low-quartz SiO2(0001), initially bare with surface Si-O-Si linkages, after 3.5 O per square nanometer are each substituted with 2 Cl, reaction O(surface) + Cl2(g) → 2 Cl(surface) + 1/2 O2(g), 1.44 nm² cell by rev-vdW-DF2//r²SCAN+rVV10 (remark: not checked against measurements; a rebuilt layer, which a real surface needn't reach) -> mean reaction energy between zero coverage and this coverage 0.19 eV
GaN(10-10), with one OH on each top Ga and one H on each top N, after replacing 6.1 OH per nm² by Cl, reaction OH(surface) + HCl(g) → Cl(surface) + H2O(g), 0.99 nm² cell by rev-vdW-DF2//r²SCAN+rVV10 (remark: not checked against measurements) -> mean reaction energy between zero coverage and this coverage -0.41 eV, mean differential reaction energy over the coverage step from 4.1 per nm² to this coverage -0.29 eV
N-adsorbed Rh(100) (θ = 3.5 N/nm², initially adsorbate-free surface), reaction N(g) → N(surface), 1.15 nm² cell by rev-vdW-DF2//r²SCAN+rVV10 (remark: r2SCAN+rVV10 missed its lab check) -> mean reaction energy between zero coverage and this coverage -5.75 eV
initially bare Si0.5Ge0.5(100), with buckled dimers (p(2×2)), after adsorbing 3.3 H per nm², reaction 1/2 H2(g) → H(surface), 1.23 nm² cell by HSE06//r²SCAN+rVV10 (remark: r2SCAN+rVV10 missed its lab check on metals; one random arrangement of the alloy) -> mean reaction energy between zero coverage and this coverage -0.82 eV, mean differential reaction energy over the coverage step from 1.6 per nm² to this coverage -0.85 eV
H-capped Ge(100)-(2×1) dimer surface, one H per dimer atom, after Br substitution of 3.1 H per square nanometre, reaction H(surface) + 1/2 Br2(g) → Br(surface) + 1/2 H2(g), 1.28 nm² cell by RPBE//r²SCAN+rVV10 (remark: r2SCAN+rVV10 missed its lab check on metals) -> mean reaction energy between zero coverage and this coverage -1.16 eV
initially unpassivated GaAs(110) with bromine adsorbed to an areal density of 5.9 atoms/nm², reaction HBr(g) → Br(surface) + 1/2 H2(g), 1.35 nm² cell by r²SCAN+rVV10 (remark: this method missed its lab check on metals; a rebuilt layer, which a real surface needn't reach) -> mean reaction energy between zero coverage and this coverage -1.20 eV
initially bare tetragonal SrTiO3(001), SrO-ended, after replacing 7.4 O per nm² by 2 F each, reaction O(surface) + 2 HF(g) → 2 F(surface) + H2O(g), 1.21 nm² cell by r²SCAN+rVV10 (remark: not checked against measurements; a rebuilt layer, which a real surface needn't reach) -> mean reaction energy between zero coverage and this coverage -2.47 eV, mean differential reaction energy over the coverage step from 5.0 per nm² to this coverage -2.07 eV
rearranged form of bare monoclinic ZrO2(001), after replacing 0.9 O per nm² by 2 Cl each, reaction O(surface) + 2 HCl(g) → 2 Cl(surface) + H2O(g), 1.07 nm² cell by r²SCAN+rVV10 (remark: not checked against measurements) -> mean reaction energy between zero coverage and this coverage -3.02 eV
Si(111)-(2×2) adatom/rest-atom model + 5.9 HCl/nm² (adsorbed on the bare surface), reaction HCl(g) → HCl(surface, split or whole), 1.53 nm² cell by rev-vdW-DF2//r²SCAN+rVV10 (remark: r2SCAN+rVV10 missed its lab check on metals; a rebuilt layer, which a real surface needn't reach) -> mean reaction energy between zero coverage and this coverage -2.13 eV, mean differential reaction energy over the coverage step from 3.9 per nm² to this coverage -1.37 eV
(2×1) O/W(110) surface (1/2 ML O in 3-fold hollows) with an additional 7.1 adsorbed Cl per nm², reaction HCl(g) → Cl(surface) + 1/2 H2(g), 1.13 nm² cell by r²SCAN+rVV10 (remark: this method missed its lab check; a rebuilt layer, which a real surface needn't reach) -> mean reaction energy between zero coverage and this coverage -1.23 eV
cubic-phase TaN (100) surface, bare before adsorption, with 20.8 × 10¹⁴ F atoms/cm² adsorbed, reaction F(g) → F(surface), 0.77 nm² cell by RPBE//r²SCAN+rVV10 (remark: not checked against measurements; a rebuilt layer, which a real surface needn't reach; r2SCAN+rVV10's magnetism here may be an artefact; the slab may be too thin; the starting surface has a lower form) -> mean reaction energy between zero coverage and this coverage -5.17 eV
initially bare Ir(100), after adsorbing 0.9 S per nm², reaction S(g) → S(surface), 1.18 nm² cell by r²SCAN+rVV10 (remark: this method missed its lab check) -> mean reaction energy between zero coverage and this coverage -6.25 eV
rearranged fluorinated (0001) surface of hexagonal La2O3, with F, after O → 2 F exchange at 0.8 O per nm², reaction O(surface) + 2 HF(g) → 2 F(surface) + H2O(g), 1.20 nm² cell by HSE06//r²SCAN+rVV10 (remark: not checked against measurements) -> mean reaction energy between zero coverage and this coverage -1.55 eV
restructured bare β-Si3N4(0001) after 2 N → 3 O substitution at 1.3 nm⁻², reaction 2 N(surface) + 3 H2O(g) → 3 O(surface) + 2 NH3(g), 1.50 nm² cell by rev-vdW-DF2//r²SCAN+rVV10 (remark: not checked against measurements; a rebuilt layer, which a real surface needn't reach; its edge-sharing tetrahedra may be unusually reactive) -> mean reaction energy between zero coverage and this coverage -5.44 eV, mean differential reaction energy over the coverage step from 0.7 per nm² to this coverage -6.39 eV
originally bare rutile-type GeO2(110) slab with 3.7 O nm⁻² removed and 2 Br added in place of each, reaction O(surface) + 2 HBr(g) → 2 Br(surface) + H2O(g), 1.07 nm² cell by rev-vdW-DF2//r²SCAN+rVV10 (remark: not checked against measurements; a rebuilt layer, which a real surface needn't reach; sensitive to the slab's thickness; this coverage is unstable against its neighbours, or a lower structure was missed) -> mean reaction energy between zero coverage and this coverage -0.64 eV, mean differential reaction energy over the coverage step from 2.8 per nm² to this coverage 0.26 eV
F-adsorbed Ru(10-10) (θ = 2.2 F/nm², initially adsorbate-free surface), reaction F(g) → F(surface), 0.92 nm² cell by RPBE//r²SCAN+rVV10 (remark: r2SCAN+rVV10 missed its lab check; not fully relaxed; r2SCAN+rVV10's magnetism here may be an artefact) -> mean reaction energy between zero coverage and this coverage -4.05 eV
initially clean α-Al2O3(0001) after 1:2 replacement of oxygen by chlorine (2.9 O nm⁻² replaced), reaction O(surface) + 2 HCl(g) → 2 Cl(surface) + H2O(g), 1.37 nm² cell by (RPA+rSE)@PBEsol//r²SCAN+rVV10 (remark: not checked against measurements; a rebuilt layer, which a real surface needn't reach) -> mean reaction energy between zero coverage and this coverage -1.46 eV
1.9 I/nm² adsorbed on the initially bare 4H-SiC (11-20) surface, reaction I(g) → I(surface), 1.07 nm² cell by HSE06//r²SCAN+rVV10 (remark: r2SCAN+rVV10 missed its lab check on metals) -> mean reaction energy between zero coverage and this coverage -2.32 eV
pristine CoSi2(111) slab with Si-Co-Si trilayer termination after S adsorption at 12.8 per nm², reaction S(g) → S(surface), 1.10 nm² cell by RPBE//r²SCAN+rVV10 (remark: not checked against measurements; a rebuilt layer, which a real surface needn't reach) -> mean reaction energy between zero coverage and this coverage -3.62 eV
diamond(100)(2×1) + 4.0 Cl/nm², adsorbed on the bare symmetric-dimer surface, reaction HCl(g) → Cl(surface) + 1/2 H2(g), 1.01 nm² cell by HSE06//r²SCAN+rVV10 (remark: r2SCAN+rVV10 missed its lab check on metals; r2SCAN+rVV10's magnetism here may be an artefact) -> mean reaction energy between zero coverage and this coverage -1.07 eV
initially bare NbN(100) with 5.2 × 10¹⁴ N cm⁻² replaced by O, reaction N(surface) + H2O(g) + 1/2 H2(g) → O(surface) + NH3(g), 0.78 nm² cell by rev-vdW-DF2//r²SCAN+rVV10 (remark: not checked against measurements; the slab may be too thin) -> mean reaction energy between zero coverage and this coverage -0.21 eV, mean differential reaction energy over the coverage step from 2.6 per nm² to this coverage -0.31 eV
H-adsorbed Co(0001) (θ = 14.3 H/nm², initially adsorbate-free surface), reaction H(g) → H(surface), 0.63 nm² cell by rev-vdW-DF2//r²SCAN+rVV10 (remark: r2SCAN+rVV10 missed its lab check) -> mean reaction energy between zero coverage and this coverage -2.92 eV
H-adsorbed Ag(111) (θ = 4.6 H/nm², initially adsorbate-free surface), reaction 1/2 H2(g) → H(surface), 0.86 nm² cell by rev-vdW-DF2//r²SCAN+rVV10 (remark: r2SCAN+rVV10 missed its lab check) -> mean reaction energy between zero coverage and this coverage 0.17 eV, mean differential reaction energy over the coverage step from 3.5 per nm² to this coverage 0.15 eV
TiO2 (anatase) (001) surface, clean before treatment, with O loss of 7.0 atoms/nm² compensated by 2 Cl per lost O, reaction O(surface) + 2 HCl(g) → 2 Cl(surface) + H2O(g), 1.28 nm² cell by RPBE//r²SCAN+rVV10 (remark: not checked against measurements; a rebuilt layer, which a real surface needn't reach; the starting surface has a lower form) -> mean reaction energy between zero coverage and this coverage -0.57 eV, mean differential reaction energy over the coverage step from 5.5 per nm² to this coverage 0.18 eV